With DFT-HSE06, we obtain for a neutral vacant Ba site (Va_Ba) in barium zinc oxysulfide (Pca2₁) (32-atom supercell, referenced to the pure elements) (remark: doubtful: it includes the strain energy of another functional's geometry) a formation energy of 7.74 eV.

With DFT-PBEsol, we obtain for UReB₃ (P6₃/mmc) a density of states within about 0.4 eV of the Fermi level of 0.743 states/eV per atom.

Calculations on InGa₃P₃As (Pm) with DFT-HSE06 yield a calculated widest gap near the Fermi level of 1.728 eV and a calculated gap between filled and empty levels of 1.728 eV.

Calculations on Sb substituting for Al in ZnAl2O4 spinel (Fd-3m) (1 in 16) with RS-DDH yield a calculated widest gap near the Fermi level of 4.449 eV and a calculated gap between filled and empty levels of 4.449 eV.

With DFT-HSE06, we obtain for a neutral Li interstitial (Liᵢ) in W₂SSe₃ (Imm2) (periodic cell with 24 atoms) a calculated gap between filled and empty levels of 0.000 eV.

Calculations on Ga₂SeS (R3m) with rev-vdW-DF2 yield a calculated widest gap near the Fermi level of 1.029 eV and a calculated gap between filled and empty levels of 1.029 eV.

With DFT-r2SCAN, we obtain for a neutral vacant Mg site (Va_Mg) in CaMg₆Y₂ (P-31m) (periodic cell with 54 atoms) a density of states within about 0.4 eV of the Fermi level of 0.826 states/eV per atom.

Calculations on Ir on the Mg site (Ir_Mg) (site 1 of 2) in magnesium orthosilicate (P-3m1) (on 1 of 12 sublattice sites) with HSE12 yield a calculated gap between filled and empty levels of 2.744 eV, a net spin moment of the cell of 1 μB and a largest spin moment on one atom of 0.823 μB.

Calculations on Bi on the Te site (Bi_Te) (site 3 of 3) in a sheet of Sb₄STe₅ (on 1 of 10 sublattice sites) with DFT-HSE06 (remark: doubtful: this method may have relaxed the cell to another structure than the given one) yield a substitution energy of 1.15 eV.

With DFT-HSE06, we obtain for H on the O site (H_O) in CaZrTeO₆ (P312) (on 1 of 18 sublattice sites) a substitution energy of 4.31 eV.

With DFT-r2SCAN, we obtain for a sheet of SnGeO3 (R-3) (1 layer) a calculated band gap of 4.24 eV.

Calculations on the (0 1 0) face of La₂AlSi (Amm2) (film thickness 9.0 Å) with DFT (LDA) yield a work function of 3.10 eV.

With DFT-r2SCAN, we obtain for a (001) film of Ce2S3 (about 8 Å thick) a magnetic moment of 0.40 μB/atom.

Calculations on WS₂O (Cmme) with DFT (LDA) (remark: doubtful: it includes the strain energy of another functional's geometry) yield a formation energy of -0.93 eV/atom.

With rVV10, we obtain for the (1 0 0) face of RuCo₄Ni₂ (I4mm) (film thickness 6.3 Å) (remark: doubtful: it includes the strain energy of another functional's geometry) a surface energy of 2.56 J/m2.

Calculations on PtAg4 (I4/m) with PET-OMat-S (machine-learned potential) yield an elastic constant C44 of 44.05 GPa, a Poisson's ratio (Hill average) of 0.368, a longitudinal speed of sound in a polycrystal of 3.557 km/s, a transverse speed of sound in a polycrystal of 1.624 km/s and an elastic Debye temperature of 211.1 K.